With r2SCAN, we obtain for the Zr-Pt-Be compound Zr2PtBe2 [P4/mbm] a N(E_F) including spin-orbit coupling of 0.56 per eV per atom and a cohesive energy E_c including the spin-orbit interaction of 5.44 eV atom⁻¹. With r2SCAN, we obtain for the calcium lanthanum platinum boride CaLaPt8B2 [P6/mmm] a N(E_F) including spin-orbit coupling of 0.38 per eV per atom and a cohesive energy E_c including the spin-orbit interaction of 5.69 eV atom⁻¹. With r2SCAN+rVV10, we obtain for Ce4N2Te3 [C2/m] a N(E_F) including spin-orbit coupling of 0.65 per eV per atom. With r2SCAN, we obtain for the tantalum niobium nickel phosphide TaNbNiP [P21/m] a N(E_F) including spin-orbit coupling of 0.49 per eV per atom and a cohesive energy E_c including the spin-orbit interaction of 6.25 eV atom⁻¹. With r2SCAN, we obtain for Ag4Te2Se [C2/m] a N(E_F) including spin-orbit coupling of 0.16 per eV per atom. Calculations on the strontium silver lead chloride SrAgPb2Cl8 [P2/m] with r2SCAN+rVV10 yield a N(E_F) including spin-orbit coupling of 0.24 per eV per atom. With r2SCAN, we obtain for AgSbSe2 [I41/amd] a N(E_F) including spin-orbit coupling of 0.11 per eV per atom. With r2SCAN, we obtain for the Hf-Ti-Al compound Hf2TiAl3 [P63/mmc] a N(E_F) including spin-orbit coupling of 0.66 per eV per atom and a cohesive energy E_c including the spin-orbit interaction of 5.00 eV atom⁻¹.